Calculated properties

Crystal & Space group & Theory & Result \\
\hline
Zr$_{6}$Pt$_{7}$Al$_{16}$ & Fm$\bar{3}$m & r2SCAN & spectral position of the reflectivity minimum 600 nm; reflectance at the dip 46 % \\
Zn$_{4}$GaSn & F$\bar{4}$3m & r2SCAN & density of states at the Fermi level with spin-orbit coupling 0.33 per eV per atom \\
BaPd$_{4}$SnAs$_{2}$ & P4/mmm & r2SCAN & V/N 20 A^3/atom \\
Ni$_{2}$HfSi & P6$_{3}$/mmc & r2SCAN & spectral position of the reflectivity minimum 610 nm; reflectance at the dip 39 % \\
BiIn3Se6 & P21/m & r2SCAN+rVV10 shifted to the HSE06 gap & n(589 nm) at 19° from the a axis 3.91; index of refraction at 589 nm for light polarized 21° from the c-axis 4.15; refractive index along the b axis at 589 nm 4.15 \\
BaNi$_{3}$FeO$_{8}$ & C2/m & r2SCAN+U & B/G ratio 2.21; speed of sound (longitudinal) 5.80 km s⁻¹; transverse acoustic velocity 3.08 km s⁻¹; average elastic wave velocity v$_{m}$ 3.44 km s⁻¹; Debye temperature θ$_{D}$ 427 K; theoretical minimum κ$_{L}$ 1.2 W/m-K \\
Ba$_{2}$RhIrGe$_{2}$ & P$\bar{4}$m2 & r2SCAN+rVV10 & number of 5p electrons per barium atom in filled states 6.0; DOS-weighted average of E − E$_{F}$ over occupied Ba 5p states -14.13 eV; number of 4d electrons per rhodium atom in filled states 8.4; DOS-weighted average of E − E$_{F}$ over occupied Rh 4d states -2.86 eV; number of 5d electrons per iridium atom in filled states 8.2; DOS-weighted average of E − E$_{F}$ over occupied Ir 5d states -3.08 eV \\
V$_{5}$SiB$_{2}$ T2 phase & - & r2SCAN & formation energy -0.8 eV atom⁻¹ \\
Ho$_{2}$Au & Pnma & r2SCAN & number of 5d electrons per holmium atom in filled states 2.2; DOS-weighted average of E − E$_{F}$ over occupied Ho 5d states -1.80 eV; number of 5d electrons per gold atom in filled states 9.4; DOS-weighted average of E − E$_{F}$ over occupied Au 5d states -5.21 eV \\
CsRbMgPb & Ama2 & r2SCAN shifted to the HSE06 gap + SOC & calculated absorption onset relative to the band gap 0.43 eV; direct absorption edge (α = 10 μm⁻¹) 1.12 eV; direct optical absorption coefficient α at λ = 589 nm 55 per μm; ideal solar cell efficiency for a 0.5 μm thick absorber with direct absorption only 0.2 % \\
Cs$_{2}$NbSCl$_{5}$ & I4mm & r2SCAN+rVV10 & average QTAIM charge of Cs 0.87 e; average QTAIM charge of Nb 2.29 e; average QTAIM charge of S -0.75 e; average QTAIM charge of Cl -0.66 e \\
WCr$_{4}$Pt & F$\bar{4}$3m & r2SCAN & total magnetic moment per atom 0.0 μB per atom \\